Compound	System	Theory	Remark	Voltage of the top-side vacuum with respect to the bottom-side vacuum [V]
BN monolayer on a polar CuBiP2Se6 monolayer	BN(√7×√7)/polar layer(1×1), interlayer twist 19°, polar layer strained to commensurability, its Cu-free face at the interface, its dipole away from the interface	HSE06-D3(BJ) on r²SCAN+rVV10 geometries	not checked against measurements	-0.135
one layer of GaS placed on one layer of In2Se3 in its polar α phase	2×2 top layer, 30° interlayer rotation, √3×√3 polar bottom layer strained to fit, its intrinsic dipole pointing away from GaS above its sixfold side	HSE06-D3(BJ) on r²SCAN+rVV10 geometries	not checked against measurements	-1.253